Compound & Symmetry & Case & Theory & Remark & Result \\
\hline
Zn3BeS4 & R3m & temperature: 300 & HSE & - & κ$_{ph}$ at 300 K along the most thermally conductive direction, from the BTE at the HSE06 level 17.42 W/(m K); κ$_{L}$,avg (300 K, isotopically pure, BTE, HSE06) 18.08 W/(m K); four-phonon scattering fraction for heat-carrying phonons at 300 K (BTE, HSE06) 10.0 %; phonon mean-free-path at a normalised accumulated thermal conductivity of 0.5 at 300 K (Peierls–Boltzmann equation, HSE06) 129.8 nm; κ$_{lat}$ (a axis, 300 K, HSE06 BTE) 17.42 W/(m K); lattice thermal conductivity along the b axis at 300 K from the Boltzmann transport equation with HSE06 17.42 W/(m K) \\
SmPd2Ge & No. 62 & - & r²SCAN & - & B$_{0}$ 122 GPa \\
Cu2CdO4 & I41/amd & (001) surface & r2SCAN+U & - & ionisation energy 5.6 eV \\
InSbSe & Pnma & temperature: 600, bands: hse06, carriers: holes, doping: 19 & phonons at Γ and the response to a field (r2SCAN+rVV10) & - & static dielectric constant used in AMSET 13.4; effective polar phonon frequency in energy units 19 meV \\
MgHfO$_{3}$ & R3c, #161 & - & r²SCAN & - & calculated density 7.33 g/cm3; decomposition energy ΔE$_{d}$ (compound minus competing phases) 32 meV atom⁻¹; cohesive energy (E$_{coh}$) 6.76 eV atom⁻¹ \\
NiSeO$_{4}$ & Cmcm, #63 & - & HSE & with a line 78% as strong at 916 cm⁻¹ & position of the strongest Raman peak (HSE06) 822 cm-1 \\
HgCd$_{3}$Se$_{4}$ & P$\bar{4}$3m, #215 & - & an independent-particle absorption spectrum (r2SCAN, shifted to HSE06's gap) & - & threshold energy hν for an absorption coefficient of 1 per micron 1.09 eV; long-wavelength birefringence in the independent-particle approximation 0.000; variation of the optical absorption onset with polarisation 0.00 eV; index of refraction n(λ → ∞) at the independent-particle level 2.66; high-frequency dielectric constant ε$_{∞}$ in the independent-particle approximation 7.09; photovoltaic efficiency limit for an absorber thickness of 50 nm 13.8 % \\
2H-WS$_{2}$ & - & - & a model fitted to full electron-phonon transport (PBEsol, on bands fitted to HSE06's, with spin-orbit coupling) & - & maximum n-type power factor (direction-averaged, from a model fitted to full matrix elements) 43 μW/(cm K²) \\
Nb3AlB8 & P6/mmm & - & r2SCAN, quasi-harmonic to first order & - & r2SCAN-calculated average linear thermal expansivity at T = 300 K 6.8 ppm/K; mean α$_{L}$ (r²SCAN, 300–1000 K) 8.69 ppm/K; Grüneisen γ (300 K, r²SCAN) 1.70; r2SCAN thermal pressure coefficient at 300 K 4.98 MPa/K \\
Mn$_{7}$Fe & Im$\bar{3}$m, #229 & - & r²SCAN & - & largest atomic magnetic moment 3.61 Bohr magnetons; spontaneous magnetization 0.52 T; absolute DOS spin polarization at E$_{F}$ 32 % \\
rhombohedral GeSe & - & - & r2SCAN+rVV10 & - & magnetization M 0.0 μ_B/atom \\
B2 ZrRu & Pm$\bar{3}$m, #221 & - & r²SCAN & - & B$_{0}$ 193 GPa \\
Sn$_{2}$O$_{3}$ & P2$_{1}$/c, #14 & - & vdW-DF3-opt2 & - & cell volume per atom 15 Å3/atom \\
Tb$_{3}$Co$_{2}$Zn$_{3}$ & Cmcm, #63 & - & r²SCAN & - & ΔH$_{f}$ -0.2 eV atom⁻¹ \\
KSmMo$_{2}$O$_{8}$ & I$\bar{4}$, #82 & - & r²SCAN & - & cell volume per atom 14 Å3/atom \\
Hf$_{2}$ZrN$_{4}$ & Pnma, #62 & - & DD-r2SCANH with spin-orbit coupling & - & lowest direct band-to-band transition energy minus band gap in DD-r2SCANH 0.00 eV \\
ScZr$_{4}$Te$_{8}$ (0001) surface & R$\bar{3}$m, #166 & - & r²SCAN & - & γ$_{surf}$ 0.3 J m-2 \\
Mo$_{2}$Te$_{3}$Se & P3m1, #156 & - & r2SCAN+rVV10 & - & magnetization M 0.0 μ_B/atom \\
Tb$_{3}$GaTe$_{2}$ & Immm, #71 & - & Boltzmann equation in the hybrid HSE06 & without scattering by electrons; metallic, and in good metals electrons carry most of the heat; the lattice part leaves out scattering by electrons, so may be too high & κ$_{ph}$ anisotropy ratio (max/min, 300 K, HSE06-BTE) 1.24; κ$_{L}$ along the lowest-κ$_{L}$ direction (HSE06, 300 K) 9.90 W/(m K); mean phonon thermal conductivity at 300 K from Boltzmann transport with the HSE06 hybrid functional 10.92 W/(m K) \\
Ba$_{3}$Ti$_{3}$O$_{6}$(BO$_{3}$)$_{2}$ & P31m, #157 & - & r²SCAN & - & shear elastic modulus 48 GPa; Young's modulus (Y) 128 GPa \\
defect chalcopyrite HgGa$_{2}$Te$_{4}$ & - & - & TASK & - & computed band gap 1.5 eV \\
Pr$_{3}$AsSe$_{2}$ & Immm, #71 & - & r2SCAN, with independent particles & - & film extinction coefficient at 193 nm 2.04; Re(ñ) of the film at 193 nm 1.99; film thickness required to reach an optical density of 3 at 193 nm 52 nm \\
PbSb2O6-type CaSb2O6 & P-31m & gap: G0W0, wavelength: 589, thickness: 500 & r²SCAN & - & computed Kane energy E$_{P}$ of the lowest direct interband transition 1.76 eV \\
Sc$_{3}$In$_{2}$Se$_{6}$ & C2/m, #12 & - & r2SCAN+rVV10 & - & magnetization M 0.0 μ_B/atom \\